First-principles data

formula	space group	method	remark	mixing energy relative to Ag₃SbS₂Se₂ and Ag₃SbS₂Te₂ in the C2 structure [meV atom⁻¹]
Ag₃SbS₂TeSe	P1, No. 1	r²SCAN+D4	doubtful: it includes the strain energy of another functional's geometry	1.963